r2SCAN meta-GGA predicts that Li2NbSbO6 [R3] has a magnetic moment of 0.00 μB/atom.
r²SCAN+rVV10 predicts that LiBCl4 [P-42c] has a magnetic moment of 0.00 μB/atom.
r²SCAN+D4 predicts that Li3Ge4Br11 [P-1] has a magnetic moment of 0.00 μB/atom.
r2SCAN meta-GGA gives Ca3Y(BO3)3 [Amm2] a magnetic moment of 0.00 μB/atom.
r2SCAN meta-GGA predicts that Ca2NiAs [Cmcm] has a magnetic moment of 0.00 μB/atom.
r2SCAN meta-GGA gives Nb13Pt3 [Fm-3] a magnetic moment of 0.00 μB/atom.
r²SCAN+rVV10 predicts that NaMgAs [P4/nmm] has a magnetic moment of 0.00 μB/atom.
GGA-PBEsol gives LiTi2Al3 [Cmmm] a magnetic moment of 0.00 μB/atom.
HSE06+D3 predicts that antimony triselenide [P-3m1] has a magnetic moment of 0.00 μB/atom.
r²SCAN+D4 gives niobium oxide diiodide [C2] a magnetic moment of 0.00 μB/atom.
r2SCAN meta-GGA gives rubidium tellurate [P4_122] a magnetic moment of 0.00 μB/atom.
r2SCAN meta-GGA predicts that cubic barium fluoride [Fm-3m] has a magnetic moment of 0.00 μB/atom.
r²SCAN+rVV10 predicts that LiS4Cl [C2] has a magnetic moment of 0.00 μB/atom.
r²SCAN+rVV10 predicts that NaAl5Ge [Amm2] has a magnetic moment of 0.00 μB/atom.
r2SCAN meta-GGA gives YRh3Zn2 [P6/mmm] a magnetic moment of 0.00 μB/atom.
r²SCAN+rVV10 predicts that zinc nitride fluoride [P4_12_12] has a magnetic moment of 0.00 μB/atom.
r²SCAN+rVV10 predicts that BaMgTe2 [I4/mcm] has a magnetic moment of 0.00 μB/atom.
r2SCAN meta-GGA predicts that Hf4InC2S [P-6m2] has a magnetic moment of 0.00 μB/atom.
r2SCAN meta-GGA gives SrTl3 [I4/mmm] a magnetic moment of 0.00 μB/atom.
r2SCAN meta-GGA predicts that elpasolite-type (NH4)2NaGaF6 has a magnetic moment of 0.00 μB/atom.
r²SCAN+D4 gives NbSeCl3 [P2/c] a magnetic moment of 0.00 μB/atom.
r2SCAN meta-GGA predicts that scandium trihydride [Pm-3n] has a magnetic moment of 0.00 μB/atom.
r²SCAN+rVV10 predicts that TlH3S2 [Pmc2_1] has a magnetic moment of 0.00 μB/atom.
r²SCAN+rVV10 predicts that Cs2NaSc3Hf2S10 [Cm] has a magnetic moment of 0.00 μB/atom.
r2SCAN meta-GGA gives LiHoAl2 [Fm-3m] (remark: 4f moments left out) a magnetic moment of 0.00 μB/atom.
r2SCAN meta-GGA gives CaFeAgAs2 [P21/c] a magnetic moment of 0.00 μB/atom.
r²SCAN+rVV10 gives Tl4Ba3S5 [P-3m1] a magnetic moment of 0.00 μB/atom.
GGA-PBEsol predicts that Nb2SiB2 [P4/mbm] has a magnetic moment of 0.00 μB/atom.
r2SCAN meta-GGA gives BaSbO3 [R-3] a magnetic moment of 0.00 μB/atom.
r²SCAN+rVV10 gives MgIn2SnP4 [I-42m] a magnetic moment of 0.00 μB/atom.
vdW-DF3-opt2 gives InTe [P63/mmc] a magnetic moment of 0.00 μB/atom.
GGA-PBE gives Ta2Co2Si [Immm] a magnetic moment of 0.00 μB/atom.